Computed values

K2SbF5 (space group Cmcm) (ion: K, by: vacancy) was studied in the learned potential PET-MAD (on structures that it relaxed and DFT didn't), where its K vacancy migration barrier from a machine-learned potential equals 0.52 eV and its K vacancy migration barrier for 3D diffusion (machine-learning potential) equals 1.09 eV.